Simulation summary

With PET-OMat-S (machine-learned potential), we obtain for BaTi2HfO6 (R3) an average volume per atom of 13 Å^3/atom.
With PBE, we obtain for Sc6InN7 (R-3m) an average volume per atom of 12 Å^3/atom.
Calculations on Pb3HfTi2O9 (Cmmm) with PBEsol yield an average volume per atom of 13 Å^3/atom.
With r²SCAN+SOC, we obtain for PtPdSi (P-62m) (-1% biaxial strain in the (0001) plane) an average volume per atom of 14 Å^3/atom.